Relaxed structures from a DFT study of these cases:
- bulk polar (Pca21) Hf0.5Zr0.5O2; ordered alloy, stress-free
- bulk fcc Cu; stress-free
- a shorted capacitor of polar (Pca21) Hf0.5Zr0.5O2 (001) between Cu(111) electrodes; 8 cation planes thick, ordered alloy, fcc Cu strained to fit the film, abrupt single-domain model

They can include metastable forms, forms that only their symmetry keeps from distorting, and reference structures, such as a clean host or a free molecule. Many lattices were held, and may come from another functional. Learned potentials proposed many of the starting structures, and made any amorphous part.

A periodic stack of film and electrode (75 Cu, 24 Hf, 96 O and 24 Zr atoms), relaxed in r2SCAN+rVV10 with its third lattice vector free:
219
Lattice="5.2469 5.0351 0 -5.2423 10.0702 0 -0.5018 5.5349 31.299" pbc="T T T"
Hf -0.168 4.891 0.026
Hf 5.065 5.029 0.048
Zr 2.441 7.763 -0.001
Hf -0.225 9.914 0.022
Zr 2.366 2.627 0.064
O -1.929 5.98 0.573
O 0.722 1.651 0.74
O 3.297 6.003 0.693
O 0.695 6.629 0.656
O -1.927 11.02 0.696
O 0.692 11.618 0.722
O -1.288 13.653 1.094
O -1.254 3.607 1.283
O 1.313 4.004 1.307
O -1.261 8.6 1.257
O 1.354 9.027 1.26
O -3.883 9.061 1.256
Zr 2.75 5.035 2.523
Hf 0.146 7.658 2.52
Zr 2.751 10.066 2.516
Hf 0.137 12.688 2.485
Hf 0.128 2.672 2.599
Zr -2.478 10.034 2.555
O -0.717 5.964 3.191
O 4.539 5.965 3.188
O 1.9 6.718 3.203
O -0.71 11.01 3.219
O -3.348 11.753 3.203
O 1.897 11.767 3.183
O -1.416 13.678 3.71
O -1.423 3.624 3.788
O 1.187 4.039 3.807
O -1.405 8.64 3.782
O -4.064 9.049 3.77
O 1.191 9.065 3.77
Hf -0.2 15.05 5.043
Hf -0.212 4.987 5.074
Zr -2.835 7.689 5.073
Zr 2.413 7.69 5.08
Hf -0.199 10.01 5.062
Zr -2.816 12.72 5.065
O -1.984 5.948 5.691
O 3.266 5.941 5.674
O 0.63 6.71 5.72
O -1.975 10.977 5.696
O -4.608 11.742 5.704
O 0.642 11.733 5.731
O -1.266 3.611 6.316
O 1.336 4.026 6.313
O -1.264 8.643 6.32
O -3.911 9.071 6.31
O 1.334 9.068 6.31
O -1.256 13.676 6.286
Hf 0.139 2.662 7.584
Zr 2.757 4.999 7.585
Hf 0.137 7.695 7.592
Zr -2.484 10.037 7.593
Zr 2.754 10.04 7.595
Hf 0.138 12.733 7.585
O -0.711 5.972 8.234
O 4.546 5.964 8.217
O 1.926 6.752 8.177
O -0.704 11.011 8.249
O -3.324 11.779 8.2
O 1.917 11.787 8.213
O 1.192 4.047 8.834
O 3.843 8.654 8.835
O -4.047 9.077 8.85
O 1.198 9.08 8.835
O -1.403 13.681 8.825
O -1.399 8.656 8.851
Hf -0.22 4.977 10.113
Zr -2.819 7.695 10.117
Zr 2.424 7.678 10.104
Hf -0.207 10.018 10.115
Zr -2.835 12.72 10.116
Hf -0.218 15.064 10.099
O -2.009 5.942 10.733
O 3.231 5.91 10.674
O 0.603 6.749 10.67
O -1.977 10.973 10.75
O -4.639 11.777 10.677
O 0.636 11.762 10.743
O -1.282 13.671 11.349
O 1.315 4.047 11.355
O 3.96 8.623 11.355
O -1.275 8.655 11.399
O 1.33 9.078 11.36
O 1.341 14.117 11.4
Hf 0.131 2.628 12.596
Hf 0.174 7.639 12.571
Hf 0.134 12.737 12.58
Zr -2.462 15.04 12.645
Zr 2.76 10.008 12.654
Zr -2.482 10.057 12.68
O -3.26 11.861 13.042
O -0.633 5.851 13.084
O 1.989 6.787 13.069
O -0.597 15.898 13.087
O -0.6 10.948 13.254
O 1.877 11.77 13.299
O 1.234 4.023 13.865
O -1.333 8.528 13.905
O 3.866 8.57 13.869
O 1.222 9.04 13.885
O -1.345 13.58 13.904
O 1.194 14.026 13.953
Hf -0.22 4.953 15.043
Zr 2.398 7.604 15.092
Zr -2.783 7.69 15.115
Hf -0.285 9.9 15.056
Zr -2.861 12.656 15.085
Hf -0.245 15.075 15.117
O -2.26 10.665 15.157
O 3.133 10.783 15.306
O -4.812 11.939 15.315
O -2.167 15.771 15.263
O 0.458 6.84 15.39
O 3.887 8.607 16.427
O 1.221 9.12 16.391
O -1.319 13.588 16.43
O -4.019 14.18 16.396
O -1.33 8.57 16.47
O 1.237 14.167 16.496
O -0.562 11.031 16.901
O 1.827 11.883 17.014
O -3.176 11.97 17.314
O 2.104 6.917 17.371
Hf 0.223 7.576 17.441
Zr 2.713 10.124 17.378
Zr -2.405 10.178 17.418
Hf -5.099 12.607 17.403
O -0.599 15.822 17.426
Zr -2.499 15.115 17.46
O -0.661 5.818 17.626
Hf 0.13 12.757 17.614
Cu 0.288 4.856 19.127
Cu 0.884 9.108 19.888
Cu 1.71 6.804 19.991
Cu 3.461 8.541 19.981
Cu -1.543 9.777 20.033
Cu -2.199 12.145 19.954
Cu 1.92 13.202 19.969
Cu -0.851 7.508 20.056
Cu 2.439 10.841 20.104
Cu 0.162 11.481 20.083
Cu -4.621 12.836 20.15
Cu -0.482 13.844 20.06
Cu -2.836 14.496 20.14
Cu 1.29 15.505 20.066
Cu -1.12 16.232 20.055
O -0.946 5.606 20.501
Cu 0.255 6.517 22.144
Cu 1.98 8.204 22.083
Cu -2.556 15.934 22.148
Cu -0.485 8.857 22.166
Cu -2.933 9.534 22.159
Cu 1.227 10.531 22.211
Cu -1.193 11.202 22.154
Cu -3.607 11.879 22.15
Cu 2.967 12.252 22.183
Cu 0.569 12.888 22.162
Cu -1.861 13.549 22.194
Cu -4.292 14.233 22.194
Cu -0.129 15.246 22.168
Cu -0.823 17.598 22.178
Cu 3.704 9.871 22.259
Cu -1.179 6.267 24.236
Cu 0.588 7.924 24.223
Cu -1.881 8.598 24.235
Cu -2.578 10.946 24.242
Cu 0.916 14.305 24.239
Cu -3.958 15.655 24.221
Cu -0.469 19 24.245
Cu 2.316 9.595 24.258
Cu -0.136 10.277 24.278
Cu 1.614 11.951 24.259
Cu -0.814 12.62 24.252
Cu -3.27 13.291 24.253
Cu -1.533 14.987 24.263
Cu 0.219 16.652 24.265
Cu -2.211 17.324 24.291
Cu -0.116 5.321 26.274
Cu -0.822 7.668 26.312
Cu -1.518 10.004 26.317
Cu 2.661 11.017 26.313
Cu -2.221 12.375 26.301
Cu -4.693 13.037 26.319
Cu 1.965 13.381 26.336
Cu -0.48 14.05 26.332
Cu -2.926 14.724 26.338
Cu 1.283 15.71 26.316
Cu 1.643 6.975 26.366
Cu 3.395 8.667 26.353
Cu 0.933 9.32 26.35
Cu 0.249 11.693 26.372
Cu -1.164 16.398 26.442
Cu 3.686 10.03 28.296
Cu -1.2 11.465 28.343
Cu -3.62 12.099 28.327
Cu 2.954 12.442 28.349
Cu -4.328 14.448 28.316
Cu 0.299 6.73 28.357
Cu 2.031 8.353 28.429
Cu -0.475 9.068 28.392
Cu -2.899 9.788 28.39
Cu -1.889 13.753 28.375
Cu -0.086 15.491 28.41
Cu 1.228 10.755 28.472
Cu 0.549 13.092 28.459
Cu -2.53 16.144 28.639
Cu -0.79 17.8 28.89
O 4.08 11.44 29.626
O -1.941 9.265 30.071
O 0.84 9.54 30.092
O -5.035 14.124 30.148
O 0.492 14.342 30.063
O -2.265 14.6 30.108
Zr -3.376 13.263 31.27
